Calculated properties

At the r2SCAN+rVV10 level, the reaction ZnEt2 → ZnEt* + Et* (dissociative adsorption) on bare Pd(111) (1.05 nm² cell) (remark: not checked against measurements; r2SCAN+rVV10's magnetism here may be an artefact) shows a reaction energy relative to the separated reactants of -2.45 eV and an energy of reaction from isolated reactants to product, at the best site identified of -2.71 eV. At the RPBE//r2SCAN+rVV10 level, the etch step (*Ge)GeCl3 + H(g) → *Ge• + GeHCl3(g) (H• breaking the last Ge-Ge back bond; once the site has reacted with 2 Cl2) on Cl/Si0.5Ge0.5(100)-(2×1) at a coverage of one Cl on each dimer atom (at a site with one Ge that starts bonded to Cl at 2.17, Cl at 2.17, Cl at 2.19 and Ge at 2.57 Å, whose 2.57 Å bond breaks, 1.22 nm² cell) (remark: not checked against measurements; includes the strain of a crowded layer; may include the relief of strain in an etched pit; one random arrangement of the alloy) shows a reaction energy ΔE_r (free reactants → free products) of -4.59 eV, an energy of the adsorbed products relative to the separated reactants of -4.41 eV and a desorption energy E_des of the volatile product of -0.18 eV. According to optB88-vdW//rev-vdW-DF2, the reaction Ir(hfac)(CO)2* + O* → Ir(hfac)(CO)* + CO2* on Ir(211) (hfac: hexafluoroacetylacetonate) (remark: this method puts whole depositions too far uphill) has a ΔE_rxn (species adsorbed separately) of 0.54 eV. At the optB88-vdW//rev-vdW-DF2 level, Ni(CH2CHCH)(ads) → Ni(ads) + CH2CHCH(ads) on NiAl(110), mixed Al/Ni termination, Al(CH3) precoverage 6.4 nm⁻² (0.94 nm² cell) (remark: this method puts whole depositions too far uphill; the layer rearranges into a higher form than its reference, and a lower one may exist; an adsorbed state may be short-lived) shows a ΔE_rxn (species adsorbed separately) of 0.00 eV. At the r2SCAN+rVV10//rev-vdW-DF2 level, the reaction SiBrCl2* → SiBrCl* + Cl* on Si-terminated ZrSi2(021) (axes c < a < b) (remark: not checked against measurements) shows a ΔE_rxn (species adsorbed separately) of -0.75 eV. At the ωB97M-V//r2SCAN+rVV10 level, the reaction O-H* + O-ZnCl* → (O)2Zn* + HCl (later ligand exchange; following O-H* + ZnCl2 → O-ZnCl* + HCl; the grafted Zn is bonded to one O and one OH of the surface) on amorphous SiO2 with 4.1 OH per nm² (1.45 nm² cell) (remark: not checked against measurements; may be largely strain; one patch of a glass that a learned potential made) shows a reaction energy with products at infinite separation of 1.88 eV, a ΔE_rxn (adsorbed products, before desorption) of 1.40 eV and an energy of desorption of the gaseous product of 0.48 eV. At the r2SCAN+rVV10//rev-vdW-DF2 level, the reaction Al(C2H5)3Cl* + ZrCp2Cl* → Zr(C2H5)Cp2Cl* + Al(C2H5)2Cl* on Al-terminated D023-ZrAl3(110) (remark: this method puts whole depositions too far uphill) shows a ΔE_rxn (species adsorbed separately) of -0.07 eV. At the r2SCAN+rVV10//rev-vdW-DF2 level, the reaction CH3CH2I* → C2H5* + I* on Rh(111) precovered with 5.0 I per nm² (1.01 nm² cell) (remark: not checked against measurements; the slab's lower magnetic state isn't used) shows a ΔE_rxn (species adsorbed separately) of -0.41 eV. At the optB88-vdW//rev-vdW-DF2 level, the reaction SiBr2Cl* → SiBrCl* + Br* on Mo/Si-terminated tetragonal MoSi2(110) (remark: not checked against measurements) shows a ΔE_rxn (species adsorbed separately) of -0.06 eV. According to optB88-vdW//rev-vdW-DF2, CH3CH2I* → CH3CHI* + H* on Mo(110) precovered with 10.7 O/nm² (1.12 nm² cell) (remark: not checked against measurements; the layer rearranges into a higher form than its reference, and a lower one may exist; an adsorbed state may be short-lived; the layer rearranges into a lower form than its reference; the layer has a lower arrangement that the search missed) has a ΔE_rxn (species adsorbed separately) of 0.48 eV. At the RPBE//rev-vdW-DF2 level, the reaction Ti(CH3CH(CH2)O)(CH3CH(CH3)O)3* → Ti(CH3CH(CH3)O)3* + CH3CH(CH2)O* on Si/Ti-terminated Ti5Si3(0001) (remark: this method puts whole depositions too far uphill; the program warned about an electronic state) shows a ΔE_rxn (species adsorbed separately) of -1.06 eV. According to RPBE//r2SCAN+rVV10, the etch step (*Ge)(*GeH)GeH2 + H(g) → (*GeH)GeH3 + *Ge• (H• breaking the Ge-Ge back bond; once the site has reacted with 1 H2) on Ge(110) whose top-layer Ge atoms each carry one H (1.36 nm² cell) (remark: not checked against measurements) has a reaction energy from the separated reactants to the product of -1.64 eV. According to r2SCAN on r2SCAN+rVV10 geometries, the reaction Si-N + HCl → Si-Cl + H-N of one molecule with one Si-N bond in amorphous Si4O5N2 (mean over 3 typical bonds) (remark: the same calculation in r2SCAN+rVV10 missed its lab check on reaction energies; a learned potential made the glass; many such bonds gave no path; at some sites the attacked bond doesn't fully break) has an energy of reaction from the separated gas molecule and glass, negative when energetically favored of 1.18 eV. According to HSE06-D3(BJ)//r2SCAN+rVV10 with a CCSD(T) cluster correction, the etch step (*Si)2(*SiH)Si(NH2) + HCl(g) → (*Si)2(*SiH)SiCl + NH3(g) (HCl replacing NH2) on (100)-oriented silicon (2×1 surface, 1 NH2 + 1 H on each dimer, all NH2 on one side of the dimer row) (1.18 nm² cell) (remark: not checked against measurements) has a reaction energy ΔE_r (free reactants → free products) of -0.68 eV, an energy of the adsorbed products relative to the separated reactants of -0.93 eV and a desorption energy E_des of the volatile product of 0.25 eV. According to rev-vdW-DF2, the reaction SiH3Cl* → SiH2Cl* + H* on Ni-terminated δ-Ni2Si(100) (axes b < a < c) precovered with 5.7 CO per nm² (1.05 nm² cell) (remark: not checked against measurements; the layer rearranges into a higher form than its reference, and a lower one may exist; it may split as it lands) has a ΔE_rxn (species adsorbed separately) of -0.01 eV. According to rev-vdW-DF2, the reaction Cu(P(CH3)3)(acac)* + H* → Cu(P(CH3)3)* + Hacac* on Al/Cu-terminated θ-CuAl2(101) (Hacac: acetylacetone (enol), acac: acetylacetonate) (remark: this method puts whole depositions too far uphill) has a ΔE_rxn (species adsorbed separately) of -0.15 eV. At the rev-vdW-DF2 level, dissociation of adsorbed AlH2 into AlH* and H* on Al-terminated Ni2Al3(10-11) (remark: this method puts whole depositions too far uphill) shows a ΔE_rxn (species adsorbed separately) of -0.17 eV. At the rev-vdW-DF2//r2SCAN+rVV10 level, the ligand transfer F* + SiCl2(CH3)2 → Cl* + SiFCl(CH3)2, which hands Cl to a top Mg atom (originally bonded to 5 F) on MgF2(110) surface (1.58 nm² cell) (remark: not checked against measurements; the ligand ends on another atom) shows a reaction energy from the most strongly bound state found to the separated products of 1.20 eV. At the RPBE//r2SCAN+rVV10 level, the etch step *Zr + *OH + HBr(g) → *Zr-Br + H2O(g) (HBr turning OH into H2O; once the site has reacted with 1 HBr) on pristine (001) facet of monoclinic-phase ZrO2 (1.07 nm² cell) (remark: not checked against measurements; other bonds change too; the surface is metastable, as it has a lower form) shows a reaction energy ΔE_r (free reactants → free products) of 0.06 eV, an energy of the adsorbed products relative to the separated reactants of -0.70 eV and a desorption energy E_des of the volatile product of 0.76 eV. According to rev-vdW-DF2 on r2SCAN+rVV10 geometries, the reaction Si-O + H2S → Si-SH + H-O of one molecule with one Si-O bond in Si2N2O in non-crystalline form (at one 1.63 Å bond picked for a low transition state and for a low product, with the attacked Si bonded to 3 O and 1 N, and the leaving O to 2 Si at an angle of 120° to the bond) (remark: the same calculation in r2SCAN+rVV10 missed its lab check on reaction energies; a learned potential made the glass; the attacked bond doesn't fully break) has an energy of reaction from the separated gas molecule and glass, negative when energetically favored of 0.01 eV. According to optB88-vdW//rev-vdW-DF2, the reaction SiBrN(CH3)2* → N(CH3)2* + SiBr* on Si-terminated HfSi(210) (axes b < c < a) (remark: not checked against measurements) has a ΔE_rxn (species adsorbed separately) of 0.41 eV. At the ωB97M-V//r2SCAN+rVV10 level, the reaction O-H* + O-Sn(OH)3* → (O)2Sn(OH)2* + H2O (condensation; following O-H* + SnCl4 → O-SnCl3* + HCl and then O-SnCl3* + H2O → O-SnCl2(OH)* + HCl and then O-SnCl2(OH)* + H2O → O-SnCl(OH)2* + HCl and then O-SnCl(OH)2* + H2O → O-Sn(OH)3* + HCl; the grafted Sn is bonded to one O and one OH of the surface) on hydroxylated rutile SnO2(110) with terminal OH at 4.7 nm⁻² and bridging OH at 4.7 nm⁻² (1.29 nm² cell) (remark: not checked against measurements; sensitive to the slab's thickness) shows a reaction energy with products at infinite separation of 1.25 eV, a reaction energy to separated products at the most favourable site found of 1.02 eV, a ΔE_rxn (adsorbed products, before desorption) of 0.09 eV and an energy of desorption of the gaseous product of 1.16 eV. At the RPBE//rev-vdW-DF2 level, the reaction (Cp)* → cyclo[CCHCHCHCH]* + H* on Al-terminated RuAl(100) precovered with 3.7 I per nm² (1.07 nm² cell) (remark: not checked against measurements) shows a ΔE_rxn (species adsorbed separately) of 0.72 eV. At the RPBE//rev-vdW-DF2 level, the elementary step SiICH2CHCH2* → CH2CHCH2* + SiI* over (Ni,Si)-terminated NiSi(010) indexed with b < a < c (remark: not checked against measurements) shows a ΔE_rxn (species adsorbed separately) of -0.19 eV. According to r2SCAN on r2SCAN+rVV10 geometries, the reaction Al-O + HCl → Al-Cl + H-O of one molecule with one Al-O bond in LaAlO3 in non-crystalline form (mean over 3 typical bonds) (remark: the same calculation in r2SCAN+rVV10 missed its lab check on reaction energies; a learned potential made the glass; the search is unsure in glasses with a metal; many such bonds gave no path; at some sites the attacked bond doesn't fully break; at some sites it includes a lasting rearrangement of the glass) has an energy of reaction from the separated gas molecule and glass, negative when energetically favored of 1.12 eV. According to optB88-vdW//rev-vdW-DF2, the reaction Co(CH2CHCH2)(CO)2* → Co(CO)2* + CH2CHCH2* on Co/Si-terminated CoSi2(110) (remark: this method puts whole depositions too far uphill) has a ΔE_rxn (species adsorbed separately) of -0.21 eV. At the rev-vdW-DF2 level, the reaction Ti(CH3CH(CH2)CH3)CpCl2* → TiCpCl2* + CH3CH(CH2)CH3* on Al-terminated γ-TiAl(110) (remark: this method puts whole depositions too far uphill) shows a ΔE_rxn (species adsorbed separately) of -0.64 eV. At the r2SCAN+rVV10//rev-vdW-DF2 level, the reaction Ni(Me-amd)2* + H* → Ni(Me-amd)* + HMe-amd* on Ni(111) (HMe-amd: N,N'-dimethylacetamidine, Me-amd: N,N'-dimethylacetamidinate) (remark: this method puts whole depositions too far uphill) shows a ΔE_rxn (species adsorbed separately) of 0.49 eV. At the ωB97M-V//r2SCAN+rVV10 level, the reaction SiH2(g) → SiH2* (addition to dangling bonds; one Si atom bonds to the bare site) at a bare C atom on otherwise H-covered diamond(001)-2×1 (a neighbouring C bears H, 1.01 nm² cell) (remark: not checked against measurements; a structure isn't fully relaxed) shows a reaction energy relative to the separated reactants of -2.88 eV. At the RPBE//rev-vdW-DF2 level, SiH2Cl2(ads) → SiH2Cl(ads) + Cl(ads) on Si-terminated PtSi(011), axes b < a < c, at an F precoverage of 5.1 nm⁻² (1.58 nm² cell) (remark: not checked against measurements; the surface itself rearranges; the layer rearranges into a higher form than its reference, and a lower one may exist) shows a ΔE_rxn (species adsorbed separately) of 1.29 eV. According to r2SCAN+rVV10//rev-vdW-DF2, the reaction Ru(cyclo[C(CHCH3)CHCHCHCH])* → Ru* + cyclo[C(CHCH3)CHCHCHCH]* on Ru/Si-terminated CsCl-type RuSi(110) precovered with 12.3 Si per nm² (0.97 nm² cell) (remark: this method puts whole depositions too far uphill; the surface itself rearranges) has a ΔE_rxn (species adsorbed separately) of -0.18 eV. According to rev-vdW-DF2, the reaction Ta(NH3)Cp(CO)4* → TaCp(CO)4* + NH3* on N-terminated ε-TaN(10-11) (remark: this method puts whole depositions too far uphill) has a ΔE_rxn (species adsorbed separately) of -1.09 eV.